Simulation summary

| Compound | Case | Functional | Remark | Segregation energy from substitutional solution in bulk rhodium (negative when the solute is bound) [eV] |
|---|---|---|---|---|
| grain-boundary Pt in fcc Rh, S11 (113)[1-10] symmetric tilt boundary | Rh substitutional site, 1.3 Å off the boundary plane, 1 solute/0.84 nm² | r2SCAN | this method missed its lab check | -0.03 |
| interfacial Al in the Rh(111)/two-layer graphene coincidence supercell | solute on the Rh site of highest compression, interfacial coverage 1 atom / 0.81 nm², surface cells matched 13:16, rotation 13.9°, graphene strained -1.6% and -1.6% | r2SCAN+rVV10 | not checked against measurements; an idealized interface, with no sites tried inside the graphene | -0.32 |